CsCu4S3 [P4/mmm, #123], (102) surface by r2SCAN -> surface energy 0.24 J m⁻²
La3CuSnS7 [P6_3, #173], (0001) surface by r2SCAN (remark: may be polar) -> surface energy 0.73 J m⁻²
HgPt2S3 [R-3m] by r2SCAN+rVV10 -> enthalpy of formation -0.38 eV per atom
MnFeNb4O12 [P2_12_12, #18] by r2SCAN+U -> maximum local magnetic moment 4.19 Bohr magnetons, μ_0M 0.00 T, energy gain of the FM state over the most stable alternative spin configuration -1 meV per magnetic atom
YAl16Sb15O48 [R3] by optB86b-vdW -> net magnetization 0.00 Bohr magnetons per atom
α-diniobium carbide [Pnma, #62] by r2SCAN -> volume per atom 14.1 Å³ per atom
Dy3In5O12 [Ia-3d] by r2SCAN -> ε_STH − ε_VBM 1.45 eV, hole self-trapping energy 0.441 eV
ScZr2NbC4 [R-3m, #166] by r2SCAN -> shear modulus 165 GPa, Young's modulus 399 GPa